Calculated properties

$\mathrm{Ce_{Si}}$ in β-silicon nitride was studied in r2SCAN meta-GGA, where its distance from the Ce atom to its nearest neighbour, N (charge +1) equals 2.14 Å, its displacement of the Ce atom from the lattice site (charge +1) equals 2.10 Å, its distance from the Ce atom to its nearest neighbour, N (charge 0) equals 2.11 Å, its displacement of the Ce atom from the lattice site (charge 0) equals 0.19 Å, its distance from the Ce atom to its nearest neighbour, N (charge -1) equals 2.17 Å and its displacement of the Ce atom from the lattice site (charge -1) equals 0.18 Å.